Relaxed structures from a DFT study of SiH2CH3 adsorbed on Si-terminated NbSi2(10-12) precovered with 3.9 N(CH3)2 per nm²

They can include metastable forms and reference structures, such as a clean host or a free molecule. Learned potentials proposed many of the starting structures, and made any amorphous part.

A slab (C13H41N6Nb27Si61), relaxed in rev-vdW-DF2 with the first 45 atoms held:
148
Lattice="14.3393 0 0 -4.658 10.7008 0 0 0 25" pbc="T T F"
Si 10.837 1.617 6
Si 6.56 2.243 6.037
Si -0.275 5.184 6
Si 9.787 5.81 6.037
Si 2.952 8.751 6
Si -1.325 9.377 6.037
Si 13.782 0.504 6.487
Si 2.67 4.071 6.487
Si 5.897 7.638 6.487
Nb 8.364 0.541 6.881
Si 4.105 1.081 6.863
Nb 11.592 4.108 6.881
Si 7.332 4.648 6.863
Nb 0.479 7.674 6.881
Si 10.559 8.215 6.863
Nb 0.284 2.986 7.313
Nb 3.511 6.553 7.313
Nb 6.738 10.12 7.313
Nb 1.702 0.082 7.744
Nb 4.929 3.648 7.744
Nb 8.156 7.215 7.744
Si 9.119 3.031 7.763
Si -1.993 6.598 7.763
Si 1.234 10.165 7.763
Si 12.238 1.901 8.138
Si 1.126 5.468 8.138
Si 4.353 9.035 8.138
Si 6.803 2.023 8.588
Si 2.526 2.649 8.626
Si 10.03 5.59 8.588
Si 5.753 6.216 8.626
Si -1.082 9.157 8.588
Si 8.981 9.783 8.626
Si 9.748 0.911 9.076
Si -1.364 4.478 9.076
Si 1.863 8.045 9.076
Nb 4.331 0.947 9.47
Si 0.071 1.487 9.451
Nb 7.558 4.514 9.47
Si 3.298 5.054 9.451
Nb 10.785 8.081 9.47
Si 6.525 8.621 9.451
Nb 10.589 3.393 9.901
Nb -0.523 6.96 9.901
Nb 2.704 10.526 9.901
Nb 12.004 0.483 10.284
Si 5.095 3.44 10.338
Nb 0.905 4.064 10.3
Si 8.31 6.997 10.297
Nb 4.132 7.625 10.349
Si -2.785 10.581 10.341
Si 8.225 2.279 10.697
Si 11.447 5.848 10.703
Si 0.325 9.434 10.697
Si 12.816 3.037 11.119
Si 6.014 6.013 11.162
Si 1.719 6.62 11.173
Si 4.964 10.204 11.171
Si 2.672 2.397 11.29
Si 9.158 9.592 11.274
Si 5.708 1.257 11.746
Si 8.934 4.859 11.731
Si -2.155 8.466 11.703
Nb 0.282 1.385 11.996
Nb 6.76 8.552 12.031
Si 2.542 8.95 12.097
Si 10.445 1.881 12.209
Nb 3.545 4.952 12.231
Si -0.718 5.465 12.172
Nb 3.382 0.175 12.448
Nb 9.789 7.334 12.352
Nb 6.552 3.77 12.466
Nb 7.979 0.793 12.785
Nb 0.088 7.967 12.848
Si 12.254 0.306 12.902
Si 1.086 3.997 12.91
Nb 11.169 4.415 12.881
Si 4.408 7.508 12.994
Si 4.223 2.622 13.14
Si 7.411 6.325 13.136
Si -3.862 9.89 13.355
Si 13.083 2.838 13.501
Si -2.308 6.809 13.523
Si 8.833 3.114 13.578
Si 1.185 10.225 13.575
Si 2.064 6.577 13.839
Si 4.978 9.808 13.87
H 3.755 4.744 14.082
Si 5.392 5.372 14.153
H 6.063 3.751 14.284
N 3.809 1.674 14.626
H 1.725 2.045 14.646
N -1.182 7.443 14.829
N 9.918 3.877 14.855
N 9.949 9.752 15.046
H 8.873 5.713 15.077
H -1.797 9.459 15.07
H 5.861 1.566 15.224
H 10.812 1.973 15.21
H -0.546 5.431 15.164
H 10.24 7.673 15.192
C 2.524 1.741 15.332
H -0.036 1.116 15.377
N 2.265 6.402 15.591
H 6.574 8.108 15.571
H 8.605 8.203 15.633
N 5.215 9.702 15.604
H 2.277 0.749 15.742
C 4.855 1.538 15.658
H 2.159 4.324 15.651
C 9.38 4.96 15.694
C -0.854 6.319 15.733
C 9.672 8.478 15.685
C -1.411 8.63 15.671
H 12.91 0.106 15.791
C 14.02 0.145 15.799
C 10.541 2.884 15.76
H 2.321 8.497 15.784
H 8.48 0.532 15.968
C 5.417 5.46 16.045
H -0.451 8.938 16.117
H 4.733 0.587 16.203
H 2.577 2.45 16.178
H 11.452 3.316 16.207
H 10.206 5.452 16.236
C 2.168 5.174 16.343
C 6.106 8.795 16.29
H 4.759 2.367 16.386
H 8.662 4.558 16.435
H 6.459 5.623 16.359
H -1.734 6.059 16.353
H 4.802 6.283 16.419
H -0.04 6.622 16.399
C 2.35 7.592 16.412
H 5.066 4.518 16.487
H -2.123 8.406 16.486
C 4.466 10.535 16.525
H 9.834 2.62 16.566
H 9.965 8.506 16.754
H 6.904 9.34 16.832
H 0.014 0.104 16.856
H 1.238 5.126 16.948
H 3.009 5.051 17.049
H 3.292 7.613 16.996
H 5.561 8.194 17.043
H 1.521 7.654 17.15
H 9.804 0.417 17.177
H 3.824 9.921 17.187

A slab (C13H41N6Nb27Si61), relaxed in rev-vdW-DF2 with the first 45 atoms held:
148
Lattice="14.3393 0 0 -4.658 10.7008 0 0 0 25" pbc="T T F"
Si 10.837 1.617 6
Si 6.56 2.243 6.037
Si -0.275 5.184 6
Si 9.787 5.81 6.037
Si 2.952 8.751 6
Si -1.325 9.377 6.037
Si 13.782 0.504 6.487
Si 2.67 4.071 6.487
Si 5.897 7.638 6.487
Nb 8.364 0.541 6.881
Si 4.105 1.081 6.863
Nb 11.592 4.108 6.881
Si 7.332 4.648 6.863
Nb 0.479 7.674 6.881
Si 10.559 8.215 6.863
Nb 0.284 2.986 7.313
Nb 3.511 6.553 7.313
Nb 6.738 10.12 7.313
Nb 1.702 0.082 7.744
Nb 4.929 3.648 7.744
Nb 8.156 7.215 7.744
Si 9.119 3.031 7.763
Si -1.993 6.598 7.763
Si 1.234 10.165 7.763
Si 12.238 1.901 8.138
Si 1.126 5.468 8.138
Si 4.353 9.035 8.138
Si 6.803 2.023 8.588
Si 2.526 2.649 8.626
Si 10.03 5.59 8.588
Si 5.753 6.216 8.626
Si -1.082 9.157 8.588
Si 8.981 9.783 8.626
Si 9.748 0.911 9.076
Si -1.364 4.478 9.076
Si 1.863 8.045 9.076
Nb 4.331 0.947 9.47
Si 0.071 1.487 9.451
Nb 7.558 4.514 9.47
Si 3.298 5.054 9.451
Nb 10.785 8.081 9.47
Si 6.525 8.621 9.451
Nb 10.589 3.393 9.901
Nb -0.523 6.96 9.901
Nb 2.704 10.526 9.901
Nb 12.002 0.498 10.293
Nb 0.883 4.059 10.297
Si 8.325 6.989 10.299
Nb 4.13 7.64 10.339
Si -2.811 10.551 10.296
Si 5.081 3.455 10.35
Si 8.214 2.278 10.736
Si 11.438 5.85 10.722
Si 0.348 9.412 10.706
Si 6 6.027 11.134
Si 2.681 2.435 11.225
Si 12.824 3.045 11.191
Si 1.735 6.633 11.15
Si 9.178 9.576 11.207
Si 4.935 10.208 11.191
Si 5.752 1.33 11.748
Si 8.956 4.864 11.738
Si -2.183 8.44 11.72
Nb 0.305 1.37 12.019
Nb 6.79 8.567 11.988
Nb 3.559 4.947 12.136
Si 10.41 1.873 12.215
Si -0.718 5.457 12.166
Si 2.532 8.975 12.195
Nb 3.334 0.181 12.33
Nb 9.792 7.35 12.383
Nb 6.527 3.826 12.48
Si 12.246 0.337 12.885
Nb 8.006 0.777 12.905
Si 1.056 3.8 12.912
Nb 11.204 4.37 12.889
Nb 0.044 7.964 12.887
Si 4.488 7.61 12.977
Si 7.397 6.333 13.091
Si -3.741 9.79 13.144
Si 3.925 2.635 13.333
Si 1.674 6.131 13.51
Si 0.959 10.33 13.512
Si 8.8 3.192 13.565
Si -2.304 6.733 13.588
Si 12.992 2.607 13.844
Si 5.348 9.953 13.881
H 3.713 4.871 13.984
Si 5.309 5.469 14.116
H 6.013 3.881 14.301
N 6.69 0.164 14.897
N 9.814 3.968 14.876
H 9.019 5.944 14.938
N -1.225 7.503 14.871
H 3.758 0.4 15.029
N 3.4 2.478 15.025
H 7.158 8.071 15.118
H 2.694 8.838 15.095
H -2.275 9.333 15.084
H -0.341 5.606 15.246
H 13.852 0.183 15.284
H 5.999 2.142 15.262
H 10.606 2.067 15.39
H 2.093 0.862 15.457
N 13.352 2.219 15.533
H 2.775 4.463 15.495
C 3.155 1.153 15.562
C 9.328 5.142 15.62
N 5.842 9.661 15.552
C -1.765 8.588 15.703
C 2.33 9.665 15.719
C 6.382 1.276 15.811
H 1.565 3.19 15.788
C 2.645 3.428 15.829
C -0.628 6.513 15.791
C 10.165 2.945 15.875
C 5.193 5.656 16
C 6.873 8.722 15.954
C 13.755 0.939 16.075
H -1.538 4.13 16.189
H 10.146 5.536 16.25
H 7.302 1.578 16.339
H 8.476 4.87 16.274
H 4.48 6.45 16.273
H 0.271 6.941 16.267
H -0.944 9.076 16.254
H 7.787 9.24 16.302
H 1.418 9.334 16.252
H 9.3 0.48 16.357
H 9.264 2.64 16.439
H 6.184 5.928 16.388
H -2.495 8.19 16.436
H 4.885 4.713 16.47
H 3.089 9.907 16.471
H 0.385 1.01 16.606
H 5.641 0.968 16.571
H 3.422 1.105 16.637
C -1.049 3.228 16.571
H 10.88 3.362 16.595
H -1.356 6.247 16.581
C 5.412 10.469 16.672
H 13.012 0.582 16.815
H 6.514 8.091 16.789
H 2.965 3.368 16.888
H -0.043 3.506 16.945
H 10.912 0.347 17.104
H 12.718 2.859 17.446
H 5.005 9.838 17.489

A slab (C13H41N6Nb27Si61), relaxed in rev-vdW-DF2 with the first 45 atoms held:
148
Lattice="14.3393 0 0 -4.658 10.7008 0 0 0 25" pbc="T T F"
Si 10.837 1.617 6
Si 6.56 2.243 6.037
Si -0.275 5.184 6
Si 9.787 5.81 6.037
Si 2.952 8.751 6
Si -1.325 9.377 6.037
Si 13.782 0.504 6.487
Si 2.67 4.071 6.487
Si 5.897 7.638 6.487
Nb 8.364 0.541 6.881
Si 4.105 1.081 6.863
Nb 11.592 4.108 6.881
Si 7.332 4.648 6.863
Nb 0.479 7.674 6.881
Si 10.559 8.215 6.863
Nb 0.284 2.986 7.313
Nb 3.511 6.553 7.313
Nb 6.738 10.12 7.313
Nb 1.702 0.082 7.744
Nb 4.929 3.648 7.744
Nb 8.156 7.215 7.744
Si 9.119 3.031 7.763
Si -1.993 6.598 7.763
Si 1.234 10.165 7.763
Si 12.238 1.901 8.138
Si 1.126 5.468 8.138
Si 4.353 9.035 8.138
Si 6.803 2.023 8.588
Si 2.526 2.649 8.626
Si 10.03 5.59 8.588
Si 5.753 6.216 8.626
Si -1.082 9.157 8.588
Si 8.981 9.783 8.626
Si 9.748 0.911 9.076
Si -1.364 4.478 9.076
Si 1.863 8.045 9.076
Nb 4.331 0.947 9.47
Si 0.071 1.487 9.451
Nb 7.558 4.514 9.47
Si 3.298 5.054 9.451
Nb 10.785 8.081 9.47
Si 6.525 8.621 9.451
Nb 10.589 3.393 9.901
Nb -0.523 6.96 9.901
Nb 2.704 10.526 9.901
Nb 12.002 0.495 10.287
Nb 0.883 4.06 10.297
Si 8.323 6.989 10.3
Nb 4.131 7.638 10.339
Si -2.81 10.551 10.296
Si 5.083 3.457 10.353
Si 8.213 2.277 10.736
Si 11.437 5.849 10.722
Si 0.347 9.412 10.706
Si 6.006 6.032 11.144
Si 2.681 2.434 11.223
Si 12.825 3.046 11.187
Si 1.736 6.633 11.151
Si 9.179 9.574 11.206
Si 4.934 10.203 11.188
Si 5.751 1.332 11.746
Si 8.951 4.866 11.745
Si -2.183 8.439 11.721
Nb 0.304 1.369 12.021
Nb 6.791 8.568 11.983
Nb 3.559 4.949 12.138
Si 10.409 1.873 12.206
Si -0.719 5.459 12.166
Si 2.532 8.972 12.194
Nb 3.334 0.181 12.331
Nb 9.794 7.347 12.385
Nb 6.527 3.828 12.486
Si 12.256 0.352 12.868
Nb 8.009 0.775 12.905
Si 1.057 3.805 12.911
Nb 11.205 4.365 12.89
Nb 0.043 7.965 12.887
Si 4.495 7.626 12.986
Si 7.403 6.341 13.112
Si -3.74 9.788 13.144
Si 3.917 2.636 13.334
Si 1.677 6.136 13.511
Si 0.959 10.331 13.506
Si 8.8 3.184 13.563
Si -2.305 6.73 13.592
Si 13.015 2.639 13.839
Si 5.417 10.03 13.872
H 3.709 4.876 13.988
Si 5.306 5.473 14.122
H 6.008 3.883 14.306
N 6.685 0.168 14.895
N 9.824 3.911 14.889
N -1.226 7.506 14.873
H 7.784 8.738 14.933
H 3.729 0.393 15.009
N 3.381 2.472 15.022
H 9.036 5.887 14.989
H 2.735 8.86 15.107
H -2.293 9.328 15.087
H 13.862 0.225 15.305
H 5.991 2.146 15.254
H -0.33 5.617 15.252
H 10.598 1.983 15.359
H 2.068 0.861 15.454
N -0.982 2.261 15.532
H 2.757 4.456 15.496
N 6.039 9.775 15.512
C 3.132 1.146 15.552
C 9.347 5.073 15.657
C -1.774 8.587 15.705
C 2.316 9.67 15.72
C 6.366 1.279 15.806
H 1.552 3.181 15.801
C 2.632 3.421 15.832
C -0.62 6.524 15.794
C 7.128 8.86 15.807
C 10.159 2.853 15.863
C 5.181 5.647 16.009
C 13.734 0.981 16.092
H 6.762 7.857 16.093
H -1.592 4.16 16.173
H 1.39 9.307 16.206
H 7.282 1.579 16.344
H 8.496 4.792 16.309
H 10.168 5.453 16.291
H 4.475 6.445 16.287
H 0.279 6.959 16.264
H -0.955 9.084 16.254
H 9.248 2.539 16.406
H 6.173 5.9 16.41
H -2.498 8.184 16.44
H 9.311 0.324 16.467
H 4.859 4.702 16.469
H 3.027 9.929 16.511
H 5.617 0.972 16.558
H 3.407 1.087 16.625
H 10.868 3.242 16.602
C -1.07 3.279 16.561
H -1.342 6.257 16.589
H 7.735 9.244 16.647
H 0.343 1.051 16.661
C 5.434 10.3 16.717
H 12.958 0.629 16.798
H 2.961 3.362 16.888
H -0.072 3.596 16.926
H 10.851 0.117 17.338
H 4.993 9.501 17.349
H 12.715 2.899 17.442

A slab (C13H41N6Nb27Si61), relaxed in rev-vdW-DF2 with the first 45 atoms held:
148
Lattice="14.3393 0 0 -4.658 10.7008 0 0 0 25" pbc="T T F"
Si 10.837 1.617 6
Si 6.56 2.243 6.037
Si -0.275 5.184 6
Si 9.787 5.81 6.037
Si 2.952 8.751 6
Si -1.325 9.377 6.037
Si 13.782 0.504 6.487
Si 2.67 4.071 6.487
Si 5.897 7.638 6.487
Nb 8.364 0.541 6.881
Si 4.105 1.081 6.863
Nb 11.592 4.108 6.881
Si 7.332 4.648 6.863
Nb 0.479 7.674 6.881
Si 10.559 8.215 6.863
Nb 0.284 2.986 7.313
Nb 3.511 6.553 7.313
Nb 6.738 10.12 7.313
Nb 1.702 0.082 7.744
Nb 4.929 3.648 7.744
Nb 8.156 7.215 7.744
Si 9.119 3.031 7.763
Si -1.993 6.598 7.763
Si 1.234 10.165 7.763
Si 12.238 1.901 8.138
Si 1.126 5.468 8.138
Si 4.353 9.035 8.138
Si 6.803 2.023 8.588
Si 2.526 2.649 8.626
Si 10.03 5.59 8.588
Si 5.753 6.216 8.626
Si -1.082 9.157 8.588
Si 8.981 9.783 8.626
Si 9.748 0.911 9.076
Si -1.364 4.478 9.076
Si 1.863 8.045 9.076
Nb 4.331 0.947 9.47
Si 0.071 1.487 9.451
Nb 7.558 4.514 9.47
Si 3.298 5.054 9.451
Nb 10.785 8.081 9.47
Si 6.525 8.621 9.451
Nb 10.589 3.393 9.901
Nb -0.523 6.96 9.901
Nb 2.704 10.526 9.901
Nb 11.999 0.494 10.285
Nb 0.888 4.061 10.304
Si 8.324 6.985 10.299
Nb 4.129 7.633 10.323
Si -2.808 10.552 10.296
Si 5.092 3.467 10.354
Si 8.214 2.275 10.747
Si 11.437 5.849 10.721
Si 0.334 9.413 10.707
Si 6.008 6.03 11.142
Si 12.828 3.048 11.184
Si 1.729 6.643 11.16
Si 9.172 9.562 11.182
Si 4.934 10.206 11.188
Si 2.679 2.446 11.272
Si -2.184 8.439 11.723
Si 5.766 1.321 11.753
Si 8.951 4.859 11.752
Nb 0.297 1.362 12.007
Nb 6.789 8.567 11.979
Nb 3.563 4.98 12.128
Si 10.403 1.875 12.198
Si -0.714 5.454 12.166
Si 2.511 8.976 12.171
Nb 3.329 0.186 12.337
Nb 9.795 7.341 12.379
Nb 6.51 3.843 12.533
Si 12.249 0.352 12.862
Nb 8.021 0.764 12.921
Si 1.051 3.782 12.942
Nb 11.206 4.359 12.89
Si 4.461 7.67 12.928
Nb 0.039 7.967 12.889
Si 7.415 6.354 13.115
Si -3.783 9.773 13.126
Si 4.131 2.643 13.235
Si 1.649 6.101 13.521
Si 0.968 10.323 13.522
Si 8.802 3.175 13.59
Si -2.301 6.722 13.591
Si 13.001 2.601 13.821
Si 5.447 10.011 13.886
H 3.691 4.891 13.997
Si 5.258 5.589 14.095
H 5.963 3.99 14.378
H 3.207 0.287 14.536
N 6.704 0.136 14.912
H 1.774 1.311 14.943
N 3.664 2.319 14.908
N 9.858 3.905 14.894
N -1.247 7.519 14.88
H 7.938 8.883 14.894
H 9.048 5.871 14.999
C 2.849 1.157 15.146
H 2.686 8.801 15.076
H -2.438 9.262 15.101
H 13.789 0.158 15.3
H 10.619 1.969 15.343
H 6.175 2.152 15.304
H -0.277 5.674 15.268
N -0.925 2.222 15.496
N 6.091 9.704 15.514
C 9.385 5.067 15.666
C -1.823 8.588 15.707
C 2.329 9.621 15.714
C 6.4 1.231 15.847
C -0.615 6.564 15.809
C 7.273 8.893 15.772
C 10.257 2.865 15.862
H 2.818 4.022 15.893
C 5.058 6.16 15.902
H 5.159 7.253 15.922
C 3.623 3.263 16
H 7.039 7.839 16.004
C 13.747 0.939 16.07
H 4.583 3.786 16.097
H -1.329 4.176 16.117
H 2.972 0.796 16.187
H -1.015 9.164 16.19
H 1.415 9.288 16.242
H 8.552 4.781 16.339
H 10.216 5.462 16.278
H 4.054 5.915 16.278
H 0.259 7.033 16.292
H 9.366 0.246 16.484
H 5.546 0.973 16.503
H 7.283 1.405 16.486
H 9.393 2.589 16.498
H 11.052 3.249 16.516
C -0.8 3.285 16.469
H -2.473 8.159 16.495
H 3.09 9.845 16.47
H 0.39 0.966 16.585
H 5.812 5.713 16.568
H -1.337 6.264 16.593
H 7.832 9.3 16.631
H 0.262 3.557 16.655
C 5.502 10.231 16.729
H 12.995 0.651 16.83
H 3.447 2.724 16.947
H 10.922 0.066 17.329
H -1.237 2.984 17.441
H 5.079 9.438 17.378

A slab (C13H41N6Nb27Si61), relaxed in rev-vdW-DF2 with the first 45 atoms held:
148
Lattice="14.3393 0 0 -4.658 10.7008 0 0 0 25" pbc="T T F"
Si 10.837 1.617 6
Si 6.56 2.243 6.037
Si -0.275 5.184 6
Si 9.787 5.81 6.037
Si 2.952 8.751 6
Si -1.325 9.377 6.037
Si 13.782 0.504 6.487
Si 2.67 4.071 6.487
Si 5.897 7.638 6.487
Nb 8.364 0.541 6.881
Si 4.105 1.081 6.863
Nb 11.592 4.108 6.881
Si 7.332 4.648 6.863
Nb 0.479 7.674 6.881
Si 10.559 8.215 6.863
Nb 0.284 2.986 7.313
Nb 3.511 6.553 7.313
Nb 6.738 10.12 7.313
Nb 1.702 0.082 7.744
Nb 4.929 3.648 7.744
Nb 8.156 7.215 7.744
Si 9.119 3.031 7.763
Si -1.993 6.598 7.763
Si 1.234 10.165 7.763
Si 12.238 1.901 8.138
Si 1.126 5.468 8.138
Si 4.353 9.035 8.138
Si 6.803 2.023 8.588
Si 2.526 2.649 8.626
Si 10.03 5.59 8.588
Si 5.753 6.216 8.626
Si -1.082 9.157 8.588
Si 8.981 9.783 8.626
Si 9.748 0.911 9.076
Si -1.364 4.478 9.076
Si 1.863 8.045 9.076
Nb 4.331 0.947 9.47
Si 0.071 1.487 9.451
Nb 7.558 4.514 9.47
Si 3.298 5.054 9.451
Nb 10.785 8.081 9.47
Si 6.525 8.621 9.451
Nb 10.589 3.393 9.901
Nb -0.523 6.96 9.901
Nb 2.704 10.526 9.901
Nb 12.016 0.496 10.295
Si 5.077 3.421 10.293
Nb 0.888 4.069 10.291
Si 8.327 7.021 10.332
Nb 4.115 7.627 10.284
Si -2.797 10.571 10.31
Si 8.226 2.286 10.7
Si 11.436 5.853 10.743
Si 0.333 9.416 10.715
Si 4.934 10.18 11.119
Si 2.703 2.434 11.221
Si 12.815 3.067 11.199
Si 5.921 6.019 11.25
Si 1.734 6.622 11.182
Si 9.18 9.579 11.295
Si 5.713 1.32 11.712
Si 8.968 4.897 11.764
Si -2.171 8.446 11.775
Nb 0.298 1.407 12.011
Nb 3.547 4.931 12.005
Nb 6.75 8.53 11.969
Si 10.42 1.878 12.17
Si -0.712 5.446 12.186
Si 2.54 9.009 12.179
Nb 6.555 3.762 12.341
Nb 3.361 0.214 12.378
Nb 9.757 7.352 12.496
Si 12.261 0.401 12.908
Nb 7.948 0.834 12.861
Si 1.136 3.926 12.869
Nb 11.229 4.359 12.928
Si 4.351 7.437 12.905
Nb 0.118 7.916 12.872
Si 4.141 2.648 13.146
Si -3.631 9.916 13.207
Si 7.282 6.292 13.262
Si 8.82 3.188 13.526
Si 5.195 9.938 13.496
Si -2.261 6.774 13.616
Si 0.964 10.302 13.552
Si 1.962 6.166 13.836
Si -1.063 2.907 13.885
H 9.063 7.476 14.348
N 6.696 0.364 14.85
N 9.91 3.703 14.903
N -1.109 7.511 14.874
Si 9.609 8.842 14.95
H 6.549 4.101 14.953
N 6.78 6.188 14.954
H 0.953 1.232 15.107
H 10.657 1.705 15.085
H 5.597 2.163 15.1
H -1.763 9.538 15.088
H 2.324 3.557 15.184
H 2.999 9.205 15.154
H 8.35 9.624 15.166
H -0.462 5.527 15.284
H 9.196 5.661 15.295
H 5.06 5.002 15.36
H 6.934 8.251 15.357
C 6.16 4.992 15.481
N 2.398 5.649 15.479
N -0.581 2.606 15.559
C 6.158 1.438 15.7
C 10.214 2.493 15.707
C -1.268 8.748 15.667
C 2.669 10.073 15.739
C 9.554 4.783 15.836
C -0.684 6.46 15.816
C 6.446 7.351 15.75
H 5.353 7.551 15.753
H -0.265 9.115 15.947
C 0.368 1.588 15.967
C 2.488 4.295 15.98
H 6.986 1.959 16.211
H 9.29 2.1 16.172
H 2.458 7.624 16.188
H 3.551 10.517 16.231
H -0.148 0.719 16.424
H 12.473 4.046 16.381
H 3.481 4.091 16.433
H 10.444 5.062 16.425
H 0.215 6.789 16.353
H 5.474 1.022 16.466
H 10.908 2.751 16.512
H 8.767 4.453 16.541
C 2.652 6.605 16.536
H 1.955 9.745 16.52
H 6.399 4.867 16.558
H -1.482 6.272 16.561
H -1.827 8.554 16.594
H 1.072 1.988 16.721
C -1.121 3.31 16.701
H 10.799 7.408 16.673
C 10.074 8.231 16.682
H 1.732 4.127 16.772
H 6.763 7.202 16.803
H 3.701 6.55 16.891
H 9.141 7.858 17.135
H -0.321 3.849 17.249
H -3.883 9.046 17.313
H 12.749 2.615 17.426
H 2.007 6.412 17.419

A slab (C12H36N6Nb27Si60), relaxed in rev-vdW-DF2 with the first 45 atoms held:
141
Lattice="14.3393 0 0 -4.658 10.7008 0 0 0 25" pbc="T T F"
Si 10.837 1.617 6
Si 6.56 2.243 6.037
Si -0.275 5.184 6
Si 9.787 5.81 6.037
Si 2.952 8.751 6
Si -1.325 9.377 6.037
Si 13.782 0.504 6.487
Si 2.67 4.071 6.487
Si 5.897 7.638 6.487
Nb 8.364 0.541 6.881
Si 4.105 1.081 6.863
Nb 11.592 4.108 6.881
Si 7.332 4.648 6.863
Nb 0.479 7.674 6.881
Si 10.559 8.215 6.863
Nb 0.284 2.986 7.313
Nb 3.511 6.553 7.313
Nb 6.738 10.12 7.313
Nb 1.702 0.082 7.744
Nb 4.929 3.648 7.744
Nb 8.156 7.215 7.744
Si 9.119 3.031 7.763
Si -1.993 6.598 7.763
Si 1.234 10.165 7.763
Si 12.238 1.901 8.138
Si 1.126 5.468 8.138
Si 4.353 9.035 8.138
Si 6.803 2.023 8.588
Si 2.526 2.649 8.626
Si 10.03 5.59 8.588
Si 5.753 6.216 8.626
Si -1.082 9.157 8.588
Si 8.981 9.783 8.626
Si 9.748 0.911 9.076
Si -1.364 4.478 9.076
Si 1.863 8.045 9.076
Nb 4.331 0.947 9.47
Si 0.071 1.487 9.451
Nb 7.558 4.514 9.47
Si 3.298 5.054 9.451
Nb 10.785 8.081 9.47
Si 6.525 8.621 9.451
Nb 10.589 3.393 9.901
Nb -0.523 6.96 9.901
Nb 2.704 10.526 9.901
Nb 12.003 0.503 10.296
Si 5.09 3.447 10.307
Nb 0.892 4.065 10.297
Si 8.314 6.989 10.309
Nb 4.121 7.637 10.303
Si -2.809 10.556 10.299
Si 8.223 2.281 10.723
Si 11.444 5.851 10.728
Si 0.344 9.421 10.708
Si 1.71 6.612 11.128
Si 12.842 3.067 11.196
Si 5.945 6.015 11.209
Si 9.157 9.571 11.225
Si 4.936 10.19 11.198
Si 2.698 2.476 11.306
Si 5.749 1.324 11.745
Si 8.964 4.896 11.736
Si -2.178 8.451 11.718
Nb 0.316 1.376 12.014
Nb 3.555 4.978 11.976
Nb 6.766 8.518 12.021
Si 10.398 1.89 12.203
Si -0.698 5.456 12.2
Si 2.535 9.018 12.19
Nb 3.327 0.21 12.348
Nb 6.577 3.792 12.37
Nb 9.784 7.356 12.39
Si 12.241 0.343 12.872
Nb 8 0.798 12.913
Si 1.126 3.877 12.928
Nb 11.219 4.37 12.897
Si 4.394 7.522 12.926
Nb 0.061 7.977 12.874
Si -3.735 9.798 13.145
Si 7.338 6.21 13.156
Si 4.175 2.753 13.264
Si 1.967 6.363 13.509
Si 8.809 3.227 13.583
Si -2.292 6.75 13.595
Si 0.919 10.354 13.551
Si 12.998 2.574 13.838
Si 5.383 10.034 13.875
N 6.706 0.196 14.894
N 9.876 3.977 14.877
N -1.185 7.534 14.855
N 3.774 2.818 14.969
H 9.115 5.965 14.979
H 7.467 8.384 15.019
H 2.937 0.894 15.082
H 2.703 8.87 15.102
H -2.194 9.392 15.065
H 13.496 0.014 15.221
H 4.641 4.718 15.24
H -0.258 5.658 15.204
H 10.617 2.041 15.344
H 6.144 2.213 15.251
N 13.404 2.104 15.494
N 5.9 9.701 15.528
C 2.922 1.853 15.626
C 9.437 5.155 15.645
H 1.869 2.196 15.655
C -1.693 8.639 15.685
C 2.339 9.699 15.722
C 6.405 1.311 15.809
C 3.959 4.025 15.754
C -0.572 6.545 15.766
C 10.282 2.951 15.855
H 2.996 4.556 15.923
C 6.833 8.645 15.878
C 13.699 0.774 15.987
H -1.171 4.07 16.176
H 10.285 5.526 16.248
H 6.31 7.72 16.201
H -0.852 9.123 16.212
H 0.418 0.665 16.299
H 8.6 4.896 16.322
H 0.315 6.987 16.25
H 1.426 9.371 16.255
H 9.346 0.47 16.407
H 7.298 1.52 16.422
H -2.416 8.265 16.436
H 5.572 1.051 16.491
H 9.432 2.705 16.52
C -0.745 3.118 16.512
H 11.102 3.336 16.476
H -1.296 6.249 16.55
H 3.094 9.945 16.474
H 3.256 1.67 16.667
H 0.328 3.284 16.746
H 4.384 3.776 16.747
H 7.491 8.971 16.705
C 5.418 10.407 16.696
H 13.071 0.548 16.871
H 10.91 0.213 17.221
H 4.947 9.72 17.428
H 13.096 2.827 17.457
